Compound; Space group; Case; Functional; Result
SnCdAg2Se4; I-4; temperature: 300, bands: hse06, carriers: holes, doping: 19; derived from AMSET without the carriers' screening of phonons (r2SCAN's bands fitted to HSE06's, with spin-orbit coupling), and from the phonons' Boltzmann equation (r2SCAN); ZT_max (p-type, T = 300 K, calculated κph) 0.28
WC-type TaN; -; -; Meep, on r2SCAN; "extinction ratio of the wire grid at 365 nm 40.9 dB; WGP transmittance at 365 nm 59 %"